Simulation summary

| Crystal | System | Method | Remark | Result |
|---|---|---|---|---|
| CH3C(CH)CH2/Mo(321) | - | RPBE//rev-vdW-DF2 | the same calculation in rev-vdW-DF2 missed its lab check | formation energy (against CH4(g) and H2(g)) 3.28 eV |
| self-trapped holes (a peroxide at charge +2) in amorphous In2O3 | on atoms within a few Å of an O site at the top of the valence band, originally bonded to In at 2.06 Å, In at 2.15 Å, In at 2.17 Å, Fermi level at the conduction band minimum, against the perfect film | HSE | a learned potential made the glass; not checked against measurements, and a related check on crystals missed; a single hole may be bound too weakly; one site in one model | formation energy (charge +1) 1.22 eV |